compound, system, method, remark, electromechanical coupling coefficient k_t² [%]
hexagonal wurtzite Al0.67Sc0.33N with a cation-site Hf fraction of 4.17% and an anion-site C fraction of 4.17%, "zero stress, one Al30Sc16Hf2C2N46 special quasirandom structure (SQS)", DFT (LDA), the same calculation in r2SCAN+rVV10 missed its lab check, 30.4
wurtzite-type AlN with zinc substituted on 16.7% and titanium on 16.7% of the cation sites, "(0001) film, +2% biaxial strain, one Al32Zn8Ti8N48 SQS", r2SCAN+rVV10, this method missed its lab check, 14.9
wurtzite-structure GaN with 16.7% of its cation sites occupied by Lu, "(0001) film, +1% biaxial strain, one Ga40Lu8N48 SQS", r2SCAN+rVV10, not checked against measurements, 7.0
hexagonal wurtzite Al0.67Sc0.33N with a cation-site Si fraction of 8.33% and an anion-site C fraction of 8.33%, "zero stress, one Al28Sc16Si4C4N44 special quasirandom structure (SQS)", DFT (LDA), the same calculation in r2SCAN+rVV10 missed its lab check, 26.5
wurtzite ZnO with Sr on 4.17% of the cation sites, "stress-free, one quasi-random Zn46Sr2O48 cell", r2SCAN+rVV10, not checked against measurements, 9.5
wurtzite-type AlN with magnesium substituted on 16.7% and tantalum on 8.33% of the cation sites, "(0001) film, 0% biaxial strain, one Al36Mg8Ta4N48 SQS", DFT-r2SCAN, the same calculation in r2SCAN+rVV10 missed its lab check, 10.5
wurtzite-structure GaN with 8.33% of its cation sites occupied by In, "(0001) film, 0% biaxial strain, one Ga44In4N48 SQS", DFT (LDA), not checked against measurements, 1.9
"wurtzite-type AlN with lanthanum on 8.33% of the cation sites, filling adjoining basal planes sequentially", "supercell of Al44La4N48, σ_ij = 0 for all components", r2SCAN+rVV10, this method missed its lab check, 7.5
wurtzite-type AlN with calcium substituted on 8.33% and tantalum on 4.17% of the cation sites, "zero stress, one Al42Ca4Ta2N48 special quasirandom structure (SQS)", DFT-PBEsol, the same calculation in r2SCAN+rVV10 missed its lab check, 10.4
hexagonal wurtzite AlN with a cation-site Ca fraction of 2.08% and an anion-site O fraction of 2.08%, "zero stress, one Al47CaN47O special quasirandom structure (SQS)", DFT-HSE06, the same calculation in r2SCAN+rVV10 missed its lab check, 7.6
wurtzite AlN with Ga on 12.5% of the cation sites and Y on 12.5% of the cation sites, "stress-free, one quasi-random Al36Ga6Y6N48 cell", DFT-r2SCAN, the same calculation in r2SCAN+rVV10 missed its lab check, 8.0
wurtzite GaN with Nd on 25% of the cation sites, "stress-free, one quasi-random Ga36Nd12N48 cell", DFT-r2SCAN, not checked against measurements, 3.4
wurtzite AlN with B on 8.33% of the cation sites, "(0001) film at -1% biaxial strain, one quasi-random Al44B4N48 cell", r2SCAN+rVV10, this method missed its lab check, 3.6
wurtzite-structure AlN with 16.7% of its cation sites occupied by B, "zero stress, one Al40B8N48 special quasirandom structure (SQS)", DFT-r2SCAN, the same calculation in r2SCAN+rVV10 missed its lab check, 3.3
wurtzite AlN with Zn on 16.7% of the cation sites and Si on 16.7% of the cation sites, "stress-free, one quasi-random Al32Zn8Si8N48 cell", r2SCAN+rVV10, this method missed its lab check, 4.1
wurtzite BeO with Mg on 4.17% of the cation sites, "stress-free, one quasi-random Be46Mg2O48 cell", r2SCAN+rVV10, not checked against measurements, 0.7
"wurtzite-type AlN with indium on 16.7% of the cation sites, filling adjoining basal planes sequentially", "supercell of Al40In8N48, σ_ij = 0 for all components", DFT-r2SCAN, the same calculation in r2SCAN+rVV10 missed its lab check, 4.8
"wurtzite-structure AlN alloyed with La at 16.7% cation-site occupancy, La atoms filling entire columns along c", "supercell of Al40La8N48, σ_ij = 0 for all components", DFT-r2SCAN, the same calculation in r2SCAN+rVV10 missed its lab check, 1.9
wurtzite-type AlN containing Zr at 6.25% of cation sites and charge-balancing cation vacancies at 2.08% of cation sites, "(0001) film, +3% biaxial strain, one Al44Zr3N48 SQS", DFT (LDA), the same calculation in r2SCAN+rVV10 missed its lab check, 26.8
wurtzite-type Zn0.67Mg0.33O containing Y at 12.5% of cation sites and charge-balancing cation vacancies at 6.25% of cation sites, "zero stress, one Zn23Mg16Y6O48 special quasirandom structure (SQS)", DFT-r2SCAN, not checked against measurements, 14.5
wurtzite-type AlN with magnesium substituted on 12.5% and silicon on 12.5% of the cation sites, "zero stress, one Al36Mg6Si6N48 special quasirandom structure (SQS)", DFT-HSE06, the same calculation in r2SCAN+rVV10 missed its lab check, 7.1
wurtzite-structure GaN with 8.33% of its cation sites occupied by B, "(0001) film, -3% biaxial strain, one Ga44B4N48 SQS", DFT-PBEsol, not checked against measurements; functionals disagree widely, 0.1
wurtzite-structure AlN with 8.33% of its cation sites occupied by Dy, "zero stress, one Al44Dy4N48 special quasirandom structure (SQS)", DFT-HSE06, the same calculation in r2SCAN+rVV10 missed its lab check, 8.7
wurtzite-type AlN with magnesium substituted on 16.7% and zirconium on 16.7% of the cation sites, "(0001) film, +2% biaxial strain, one Al32Mg8Zr8N48 SQS", r2SCAN+rVV10, this method missed its lab check, 28.4
wurtzite-structure Al0.67Sc0.33N with 4.17% of its cation sites occupied by Y, "zero stress, one Al30Sc16Y2N48 special quasirandom structure (SQS)", r2SCAN+rVV10, this method missed its lab check, 22.6
wurtzite GaN with Be on 12.5% of the cation sites and compensating vacancies on 4.17% of the N sites, "stress-free, one quasi-random Ga42Be6N46 cell", r2SCAN+rVV10, not checked against measurements, 1.6
wurtzite-type AlN with zinc substituted on 8.33% and silicon on 8.33% of the cation sites, "(0001) film, -1% biaxial strain, one Al40Zn4Si4N48 SQS", DFT (LDA), the same calculation in r2SCAN+rVV10 missed its lab check, 5.1
wurtzite AlN with In on 8.33% of the cation sites and Lu on 8.33% of the cation sites, "stress-free, one quasi-random Al40In4Lu4N48 cell", r2SCAN+rVV10, this method missed its lab check, 7.6
wurtzite-type AlN with calcium substituted on 25% and silicon on 25% of the cation sites, "zero stress, one Al24Ca12Si12N48 special quasirandom structure (SQS)", DFT-HSE06, the same calculation in r2SCAN+rVV10 missed its lab check; functionals disagree widely, 3.1
wurtzite AlN with La on 33.3% of the cation sites, "(0001) film at -1% biaxial strain, one quasi-random Al32La16N48 cell", DFT-PBEsol, the same calculation in r2SCAN+rVV10 missed its lab check, 3.1
hexagonal wurtzite AlN with a cation-site Be fraction of 8.33% and an anion-site O fraction of 8.33%, "zero stress, one Al44Be4N44O4 special quasirandom structure (SQS)", DFT (LDA), the same calculation in r2SCAN+rVV10 missed its lab check, 9.6
wurtzite-type AlN with gallium substituted on 4.17% and lanthanum on 4.17% of the cation sites, "zero stress, one Al44Ga2La2N48 special quasirandom structure (SQS)", DFT-r2SCAN, the same calculation in r2SCAN+rVV10 missed its lab check, 5.9